{"formula": "Si₀.₅Ge₀.₅(100)-(2×1) with the dangling bond of every dimer atom saturated by one H", "case": "Cl atom (in ClH2Si; bonded to Si) of the adsorbed product of the step Si-H* + SiH2Cl2 → Si-SiH2Cl* + HCl, at a coverage of 0.82/nm²", "xc": "r2SCAN ΔSCF on r2SCAN+rVV10 geometries", "remark": "its lab check passed, but had no case like this; one random arrangement of the alloy; the product may have lower forms", "Cl 2p3/2 core-level binding energy (CLBE, from the surface's pre-adsorption vacuum level, aligned to one measured peak) [eV]": 204.26}
{"formula": "Al₂O₃ with an amorphous structure", "case": "reaction Al-O + H2S → Al-SH + H-O of one molecule with one Al-O bond, a single typical 1.82 Å bond between the attacked Al (bound to 5 O) and the leaving O (bound to 3 Al, angles to the bond 118° and 132°)", "xc": "r2SCAN on r2SCAN+rVV10 geometries", "remark": "barely checked against measurements; a learned potential made the glass; other bonds change too; probably about 0.2 eV too low, to judge by coupled cluster on molecules; the search is unsure in glasses with a metal; the attacked bond doesn't fully break", "E_TS − E(lowest state of the molecule beside the bond) [eV]": 0.17}
{"formula": "perovskite-phase LaScO₃", "case": "P21/m phase, (001) film, biaxial strain of -1%", "xc": "r2SCAN+rVV10", "remark": "not checked against measurements", "O-projected weight of the valence band edge": 0.95, "normalised weight w_Sc at the conduction band edge": 0.58, "normalised weight w_La at the conduction band edge": 0.37}
{"formula": "α-cristobalite SiO2(101) with 4.9 single silanols per nm²", "case": "loss peak (mostly the O-H stretch of weakly hydrogen-bonded OH bonded to Si; the higher in wavenumber of 2 such) in the infrared difference spectrum (after less before, reacting groups only, field normal to the surface, 20 cm-1 line width) of the step Hf-O-H* + ZrCl4 → Hf-O-ZrCl3* + HCl (earlier: HfCl4 binds at O-H and loses Cl as HCl, then H2O replaces the grafted group's Cl with OH, releasing HCl (three times)), 1.6 nm² cell", "xc": "r2SCAN+rVV10", "remark": "such values missed their lab check in r2SCAN+rVV10; the product may have lower forms", "band position (harmonic approximation) [cm-1]": 3745}